First-principles data

DFT (r2SCAN) gives Mg1 Rh3 V2 (P4/mmm, No. 123) an energy of formation of -0.46 eV/atom.

DFT (r2SCAN) predicts that C2 Hf3 Sb1 (P6_3/mmc, No. 194) has an energy of formation of -0.93 eV/atom.

DFT (r2SCAN) gives Au1 N1 V3 (Imma, No. 74) an energy of formation of -0.69 eV/atom.

DFT (r2SCAN) predicts that Li3 O8 Pd1 Sc3 (R-3m, No. 166) has an energy of formation of -2.67 eV/atom.

DFT (r2SCAN) gives Al1 Ga12 Zn7 (R-3, No. 148) an energy of formation of 0.11 eV/atom.

DFT (r2SCAN) predicts that Al3 Ir2 Ni1 Ti2 Zr1 (Amm2, No. 38) has an energy of formation of -0.84 eV/atom.

DFT (r2SCAN) predicts that Hf3ZrPt12 (P4/mmm) has an energy of formation of -1.14 eV/atom.

r²SCAN+rVV10 predicts that RbCeHgTe3 (Cmcm) has an energy of formation of -1.19 eV/atom.

DFT (r2SCAN) gives NiRh4ZnGa2 (P4/mmm) an energy of formation of -0.54 eV/atom.

DFT (r2SCAN) predicts that Ga2 In1 Rh3 (P4/mmm, No. 123) has an energy of formation of -0.66 eV/atom.

DFT (r2SCAN) gives Zr3NiPt2Ga2Al (Amm2) an energy of formation of -0.96 eV/atom.

When SnO (P4/nmm) is measured, the formation enthalpy is -68.4 kcal/mol (single crystal, 298 K). r²SCAN+rVV10 predicts that SnO (tin(II) oxide) (Pca2_1, No. 29) has an energy of formation of -1.41 eV/atom.